Computed values

trigonal ScGa2AlN4 (P3m1, trigonal)
functional: PET-OMAD-S (machine-learned potential)
shear modulus (Hill average): 73.26 GPa
Young's modulus (Hill average): 192.5 GPa
elastic constant C11: 293.4 GPa
elastic constant C12: 123.4 GPa
elastic constant C13: 103.5 GPa
elastic constant C33: 302.0 GPa

TiWAl6 (P4/mmm)
functional: PET-OMat-S (machine-learned potential)
shear modulus (Hill average): 80.65 GPa
Young's modulus (Hill average): 198.0 GPa
elastic constant C11: 187.7 GPa
elastic constant C12: 110.7 GPa
elastic constant C13: 60.02 GPa
elastic constant C33: 254.7 GPa

rhombohedral Cu2PtNi (R3m, rhombohedral)
functional: EAM (force field)
shear modulus (Hill average): 47.72 GPa
Young's modulus (Hill average): 128.7 GPa
elastic constant C11: 224.3 GPa
elastic constant C12: 113.6 GPa
elastic constant C13: 90.25 GPa
elastic constant C33: 240.5 GPa

rhombohedral Sn7S2Se5 (R-3m, rhombohedral)
functional: MACE-MPA-0 (machine-learned potential)
shear modulus (Hill average): 19.70 GPa
Young's modulus (Hill average): 52.20 GPa
elastic constant C11: 74.34 GPa
elastic constant C12: 31.31 GPa
elastic constant C13: 42.58 GPa
elastic constant C33: 65.15 GPa